Simulation summary

At the HSE06 ΔSCF on r2SCAN geometries level, the B-Li pair (B(Mg)–Li(Mg)) in magnesium oxide MgO (space group Fm-3m) (charge 0, atom: B with 3 O at 1.40 to 1.43 Å, 2 Mg at 2.41 Å and 1 Li at 2.43 Å, part of the defect) (remark: such values missed their lab check, which had only other elements) shows a B 1s core-level binding energy shift relative to substitutional B on the Mg site in charge state +1 of -0.66 eV.

At the HSE06 ΔSCF on r2SCAN geometries level, the B-Cl pair (B(Si)–Cl(C)) in 4H-SiC (4H polytype, charge 0, on the C site with 4 Si at 1.88 to 1.90 Å and the Si site with 4 C at 1.88 to 1.89 Å, atom: B with 3 C at 1.64 to 1.65 Å, part of the defect) (remark: such values missed their lab check, which had only other elements) shows a B 1s core-level binding energy shift relative to substitutional B on the Si site in charge state -1 of 0.61 eV.

According to HSE06 ΔSCF on r2SCAN+rVV10 geometries, a B atom (bonded to 3 F, and to N of the surface) of intact adsorbed BF3 on pristine GaN (10-10) facet (coverage 1.01 per nm²) (remark: not checked against measurements; partly dissociated, with a bond stretched by over 18%) has a B 1s core-level shift with respect to B bound to 3 F atoms in gaseous BF3 of -4.69 eV.

At the r2SCAN ΔSCF level, B on Al's site next to Be on Al's site in wurtzite AlN (space group P63mc) (charge -1, atom: B with 4 N at 1.62 to 1.73 Å, part of the defect) (remark: such values missed their lab check, which had only other elements) shows a B 1s core-level binding energy shift relative to substitutional B on the Al site in charge state 0 of -0.65 eV, a B 1s initial-state CLS vs. B_Al (q = 0) of -0.64 eV and a core-hole screening contribution to the B 1s binding-energy shift with respect to substitutional B_Al with charge 0 of -0.01 eV.